Computed values

Compound	Space group	Case	Theory	Theoretical energy gap [eV]
NbReS2Te2	Imm2	-	HSE06	0.00
La<sub>6</sub>CO<sub>5</sub>	C2/m	-	WC	0.00
RbAlSbH (11-20) surface	R3m	thickness t = 17.5 Å	TASK	2.10
Hf4Si3Ge	Pm-3m	-	sX-LDA	0.00
Sr3CaAg8Al8	I4mm	-	HISS	0.00
Ta<sub>10</sub>Nb	-	(001)-oriented film, ~7 Å slab cut parallel to the {510} planes of the cubic parent structure	PBEsol	0.00
W<sub>4</sub>Cr<sub>5</sub> (110) surface	I4/mmm	thickness t = 12.6 Å	HSE06	0.00
LaY<sub>2</sub>Lu<sub>3</sub>N<sub>6</sub>	C2/m	-	HSE06	1.01
MoWVReS<sub>8</sub>	Cm	-	LDA	0.50
Zr<sub>2</sub>Pd<sub>4</sub>ZnAl (10-10) surface	P-3m1	thickness t = 11.1 Å	HSE06	0.00
InAl<sub>2</sub>B<sub>2</sub>As<sub>5</sub> (010) surface	Cm	thickness t = 7.5 Å	HSE06	1.52
Ti5Cu3	Im-3m	-	HSE06	0.00
Ni5In3Sn2	Cmcm	(010) surface, 12.7 Å film	HSE06	0.00
CoNi<sub>2</sub>	-	(001)-oriented film, ~12 Å thick ({111} of the parent cubic lattice), outermost Ni replaced by Fe	PBEsol	0.00
BaAuAgGe<sub>2</sub> (100) surface	I-4m2	thickness t = 6.9 Å	HSE06	0.00
ZrIrGa<sub>2</sub> (001) surface	Cmcm	thickness t = 12.8 Å	HSE06	0.00